DFT results

DFT (r2SCAN) run on LiZrSe2 [Fd-3m] finished: reflectance contrast between polarisations at 555 nm = 0 points
DFT (r2SCAN) run on MgZr2N3 [Cmmm] finished: reflectance contrast between polarisations at 555 nm = 14 points
DFT (r2SCAN) run on MoO2F [Imma] finished: reflectance contrast between polarisations at 555 nm = 65 points
r2SCAN+rVV10 run on La4BiSe3 [Pm-3m] finished: reflectance contrast between polarisations at 555 nm = 0 points
DFT (r2SCAN) run on Li4NbO4 [I4/m] finished: reflectance contrast between polarisations at 555 nm = 80 points
DFT (r2SCAN) run on Cu3GaS4 [P-43m] finished: reflectance contrast between polarisations at 555 nm = 0 points
DFT (r2SCAN) run on Ca2TiTa2N5 [R3m] finished: reflectance contrast between polarisations at 555 nm = 12 points
r2SCAN+rVV10 run on K2HfTe2Cl [P6_3/mmc] finished: reflectance contrast between polarisations at 555 nm = 2 points
DFT (r2SCAN) run on Sc4SbTeBr4 [P2/m] finished: reflectance contrast between polarisations at 555 nm = 10 points